Relaxed structures from a DFT study of these cases:
- H2 adsorbed on methylated amorphous SiO2 (a model of SiOCH), with 2.8 Si-CH3 and 1.4 OH per nm², carrying the product of O-H* + CoCp2 → O-Co(C5H5)* + CpH
- the reaction Co(C5H5)* + H2 → CoH* + CpH on methylated amorphous SiO2 (a model of SiOCH), with 2.8 Si-CH3 and 1.4 OH per nm², carrying the product of O-H* + CoCp2 → O-Co(C5H5)* + CpH
- the reaction Co(C5H5)* + H2 → CoH(C5H5)* + H* (with that H on an atom that held the fragment) on methylated amorphous SiO2 (a model of SiOCH), with 2.8 Si-CH3 and 1.4 OH per nm², carrying the product of O-H* + CoCp2 → O-Co(C5H5)* + CpH

They can include metastable forms and reference structures, such as a clean host or a free molecule. Learned potentials proposed many of the starting structures, and made any amorphous part.

A slab (C4CoH20O56Si29, net moment 3 μB), relaxed in r2SCAN+rVV10 with the first 34 atoms held:
110
Lattice="12.0481 0 0 -0.1842 12.0409 0 0 0 27.5" pbc="T T F"
H 6.495 8.504 6
H 1.397 2.37 6.221
H 5.891 4.253 6.189
H 11.44 11.547 6.236
O 0.269 11.59 6.618
O 0.771 2.226 6.933
O 8.161 3.645 7.092
H 10.634 4.226 7.212
Si 6.606 3.958 7.436
Si 6.571 8.685 7.449
Si 0.771 0.764 7.654
O 7.192 10.182 7.744
H 2.94 4.14 7.884
Si 9.444 3.98 8.027
O 5.941 2.668 8.148
O 7.549 7.546 8.092
O 5.076 8.57 8.086
O 2.237 0.405 8.21
O 6.488 5.182 8.481
O 9.145 0.083 8.704
O 11.695 0.874 8.784
O 9.067 5.368 8.81
O 3.884 10.753 8.875
O 9.703 2.679 8.951
Si 7.654 6.183 8.968
Si 7.948 10.878 9
Si 3.326 0.06 9.346
Si 10.2 1.178 9.301
Si 4.285 9.267 9.312
O 8.806 9.659 9.647
O 2.968 8.441 9.835
O 6.863 11.426 10.101
O 5.329 9.28 10.562
O 2.308 11.819 10.685
Si 3.016 4.298 9.326
O 3.025 5.894 9.45
O 4.472 1.163 9.659
Si 5.362 2.515 9.666
O 4.38 3.744 9.99
O 1.8 3.604 10.145
O 7.313 6.456 10.52
Si 2.857 7.019 10.565
O 6.53 2.63 10.801
O 10.315 1.088 10.903
Si 9.192 9.491 11.222
O 1.404 6.782 11.254
O 11.715 3.267 11.513
O 10.653 10.055 11.537
O 4.135 7.025 11.575
Si 1.286 3.31 11.654
O 9.016 7.973 11.723
Si 7.078 11.472 11.715
Si 10.45 2.347 11.91
O 9.022 3.167 11.85
Si 4.969 8.395 11.916
Si 7.566 2.42 12.03
Si 7.679 7.086 11.955
Si 2 0.286 12.135
O 7.914 0.853 12.066
O 8.152 10.349 12.101
O 1.951 1.925 12.206
O 0.314 11.821 12.349
O 6.406 7.949 12.519
O 1.665 4.572 12.637
Si 1.148 6.124 12.716
O 5.842 11.266 12.734
Si 11.406 10.633 12.847
O 3.972 9.236 12.866
O 8.024 5.96 13.041
O 11.679 6.14 13.305
O 2.734 11.604 13.258
O 10.737 1.862 13.404
O 0.205 9.356 13.37
O 7.052 2.787 13.525
O 1.913 7.175 13.705
H 9.18 3.834 13.782
Si 3.349 10.267 13.957
O 10.418 11.309 13.957
Si 1.123 8.463 14.362
Si 5.948 11.254 14.4
Si 10.318 0.781 14.548
Si 8.498 5.753 14.585
O 9.171 4.255 14.652
H 7.09 9.146 14.691
H 8.276 10.446 14.734
O 8.739 1.054 14.816
O 6.183 0.743 14.898
Si 7.333 1.882 14.895
Si 11.31 6.442 14.893
O 2.262 9.477 14.879
O 4.526 10.699 14.948
O 9.728 6.76 14.986
C 7.274 10.162 15.045
H 11.557 4.081 15.303
H 6.223 5.469 15.434
O 0.095 7.763 15.409
C 7.095 6.054 15.727
H 6.822 7.111 15.681
O 11.165 1.097 15.862
C 11.85 4.964 15.893
H 0.884 4.953 16.036
H 7.23 10.159 16.137
C 7.138 2.782 16.481
H 6.194 3.328 16.507
H 7.951 3.461 16.717
Co 10.982 2.62 16.84
H 7.344 5.82 16.763
H 11.362 4.977 16.874
H 7.093 2.021 17.265
H 10.241 3.172 18.08

A slab (C9CoH24O56Si29, net moment 3 μB), relaxed in r2SCAN+rVV10 with the first 34 atoms held:
119
Lattice="12.0481 0 0 -0.1842 12.0409 0 0 0 27.5" pbc="T T F"
H 6.495 8.504 6
H 1.397 2.37 6.221
H 5.891 4.253 6.189
H 11.44 11.547 6.236
O 0.269 11.59 6.618
O 0.771 2.226 6.933
O 8.161 3.645 7.092
H 10.634 4.226 7.212
Si 6.606 3.958 7.436
Si 6.571 8.685 7.449
Si 0.771 0.764 7.654
O 7.192 10.182 7.744
H 2.94 4.14 7.884
Si 9.444 3.98 8.027
O 5.941 2.668 8.148
O 7.549 7.546 8.092
O 5.076 8.57 8.086
O 2.237 0.405 8.21
O 6.488 5.182 8.481
O 9.145 0.083 8.704
O 11.695 0.874 8.784
O 9.067 5.368 8.81
O 3.884 10.753 8.875
O 9.703 2.679 8.951
Si 7.654 6.183 8.968
Si 7.948 10.878 9
Si 3.326 0.06 9.346
Si 10.2 1.178 9.301
Si 4.285 9.267 9.312
O 8.806 9.659 9.647
O 2.968 8.441 9.835
O 6.863 11.426 10.101
O 5.329 9.28 10.562
O 2.308 11.819 10.685
Si 3.017 4.297 9.33
O 3.015 5.892 9.467
O 4.474 1.163 9.662
Si 5.369 2.514 9.671
O 4.385 3.745 9.99
O 1.803 3.598 10.149
O 7.306 6.462 10.517
Si 2.849 7.023 10.578
O 6.537 2.627 10.812
O 10.324 1.087 10.903
Si 9.203 9.481 11.211
O 1.404 6.792 11.284
O 11.727 3.26 11.536
O 10.684 10.023 11.469
O 4.132 7.033 11.584
Si 1.297 3.313 11.664
O 9.02 7.967 11.719
Si 7.095 11.466 11.714
Si 10.47 2.329 11.933
O 9.043 3.154 11.875
Si 4.967 8.401 11.918
Si 7.581 2.411 12.039
Si 7.674 7.093 11.951
Si 2.004 0.294 12.132
O 7.935 0.845 12.06
O 8.174 10.347 12.096
O 1.967 1.928 12.212
O 0.315 11.829 12.328
O 6.407 7.963 12.517
O 1.686 4.574 12.64
Si 1.157 6.119 12.745
O 5.864 11.268 12.745
Si 11.426 10.609 12.778
O 3.976 9.248 12.87
O 8.005 5.971 13.04
O 0.264 9.356 13.289
O 2.735 11.616 13.261
O 10.772 1.822 13.419
O 11.697 6.125 13.353
O 7.076 2.753 13.543
O 1.929 7.172 13.733
H 9.218 3.887 13.752
O 10.383 11.239 13.858
Si 3.352 10.282 13.957
Si 1.133 8.479 14.336
Si 5.964 11.245 14.409
Si 10.349 0.702 14.516
O 9.178 4.288 14.63
Si 8.507 5.777 14.578
H 7.097 9.117 14.624
O 8.786 1.006 14.827
H 8.278 10.413 14.778
O 6.236 0.719 14.943
Si 7.394 1.855 14.908
Si 11.308 6.469 14.933
O 2.26 9.498 14.882
O 9.718 6.813 14.967
C 7.267 10.112 15.039
O 4.529 10.713 14.95
H 6.239 5.47 15.444
O 0.068 7.846 15.383
C 7.108 6.061 15.734
H 6.822 7.115 15.699
O 11.25 0.837 15.822
H 11.45 4.152 15.757
H 0.889 5.066 16.071
C 11.846 5.12 16.061
H 7.179 10.048 16.127
C 7.256 2.766 16.496
H 6.342 3.359 16.542
H 8.111 3.406 16.691
H 9.996 9.082 16.672
H 7.368 5.82 16.765
H 11.519 5.324 17.083
Co 11.182 11.752 17.219
H 7.195 2.011 17.284
C 10.337 9.696 17.493
H 0.465 9.23 17.565
C 11.678 9.792 17.951
H 8.497 10.789 18.112
C 9.55 10.595 18.253
C 11.718 10.758 19.002
C 10.394 11.255 19.182
H 0.538 11.037 19.578
H 10.089 12.005 19.895

A slab (C9CoH26O56Si29, net moment 1 μB), relaxed in r2SCAN+rVV10 with the first 34 atoms held:
121
Lattice="12.0481 0 0 -0.1842 12.0409 0 0 0 27.5" pbc="T T F"
H 6.495 8.504 6
H 1.397 2.37 6.221
H 5.891 4.253 6.189
H 11.44 11.547 6.236
O 0.269 11.59 6.618
O 0.771 2.226 6.933
O 8.161 3.645 7.092
H 10.634 4.226 7.212
Si 6.606 3.958 7.436
Si 6.571 8.685 7.449
Si 0.771 0.764 7.654
O 7.192 10.182 7.744
H 2.94 4.14 7.884
Si 9.444 3.98 8.027
O 5.941 2.668 8.148
O 7.549 7.546 8.092
O 5.076 8.57 8.086
O 2.237 0.405 8.21
O 6.488 5.182 8.481
O 9.145 0.083 8.704
O 11.695 0.874 8.784
O 9.067 5.368 8.81
O 3.884 10.753 8.875
O 9.703 2.679 8.951
Si 7.654 6.183 8.968
Si 7.948 10.878 9
Si 3.326 0.06 9.346
Si 10.2 1.178 9.301
Si 4.285 9.267 9.312
O 8.806 9.659 9.647
O 2.968 8.441 9.835
O 6.863 11.426 10.101
O 5.329 9.28 10.562
O 2.308 11.819 10.685
Si 3.019 4.299 9.33
O 3.009 5.893 9.473
O 4.472 1.165 9.661
Si 5.368 2.514 9.672
O 4.388 3.748 9.989
O 1.807 3.593 10.147
O 7.307 6.459 10.517
Si 2.846 7.025 10.584
O 6.531 2.617 10.822
O 10.331 1.094 10.902
Si 9.2 9.476 11.212
O 1.406 6.793 11.297
O 11.726 3.28 11.531
O 10.68 10.02 11.477
O 4.132 7.035 11.586
Si 1.3 3.319 11.662
O 9.017 7.964 11.718
Si 7.095 11.467 11.715
Si 10.467 2.352 11.909
O 9.035 3.162 11.863
Si 4.966 8.404 11.92
Si 7.58 2.404 12.045
Si 7.672 7.088 11.953
Si 2.004 0.292 12.132
O 7.953 0.842 12.061
O 8.176 10.349 12.097
O 1.951 1.927 12.213
O 0.314 11.822 12.332
O 6.407 7.964 12.512
O 1.692 4.573 12.642
O 5.865 11.282 12.743
Si 1.163 6.12 12.762
Si 11.446 10.586 12.779
O 3.979 9.257 12.869
O 7.997 5.965 13.041
O 0.28 9.337 13.282
O 2.735 11.62 13.26
O 10.77 1.825 13.397
O 11.707 6.116 13.373
O 7.096 2.738 13.556
H 9.196 3.907 13.72
O 1.94 7.167 13.747
O 10.409 11.222 13.88
Si 3.354 10.287 13.962
Si 10.331 0.683 14.447
Si 1.144 8.474 14.355
Si 5.971 11.233 14.412
O 9.185 4.286 14.609
Si 8.505 5.778 14.582
H 7.092 9.1 14.551
H 8.273 10.383 14.78
O 8.819 1.007 14.857
Si 7.407 1.853 14.934
Si 11.302 6.483 14.95
O 2.266 9.503 14.882
O 4.529 10.726 14.949
O 6.271 0.703 14.954
O 9.713 6.818 14.952
C 7.257 10.074 15.012
O 0.069 7.852 15.388
H 6.248 5.445 15.468
O 11.362 0.856 15.724
C 7.113 6.047 15.745
H 6.817 7.098 15.709
H 11.329 4.2 15.825
H 11.629 1.749 15.972
H 0.852 5.004 16.055
C 11.816 5.137 16.092
H 7.161 9.961 16.094
H 9.939 9.613 16.294
C 7.285 2.756 16.52
H 6.357 3.323 16.591
H 8.126 3.418 16.702
H 7.385 5.819 16.776
H 11.551 5.382 17.123
C 10.151 10.118 17.225
H 7.268 1.997 17.306
Co 11 12.032 17.493
H 0.193 9.456 17.652
H 8.255 11.239 17.664
C 11.372 10.022 17.952
C 9.257 10.963 17.955
H 11.766 1.236 18.105
C 11.262 10.846 19.099
C 9.94 11.429 19.103
H 9.734 0.063 19.848
H -0.025 11.008 19.845
